Calculated properties

We ran LAK ΔSCF on r²SCAN geometries on an O atom (neighbours Ga at 1.82 Å (which has 4 O), Ga at 1.88 Å (4 O), In at 2.22 Å (6 O); 1.54 Å from the defect) at an O vacancy holding one H (charge +1; as H on metal; the missing O was bonded to 2 Ga and 1 Zn; nearest metals Ga at 1.8 Å, Ga at 2.0 Å, Zn at 2.7 Å, Zn at 2.9 Å and Zn at 3.2 Å) in InGaZnO4 (amorphous, quench rate = 3 K/ps) (remark: not checked against measurements; a learned potential made the glass; without the cell's charged background, about 0.2 eV higher per unit of positive charge) and found that its ΔEB(O 1s) with respect to the pristine-film O average is 0.62 eV.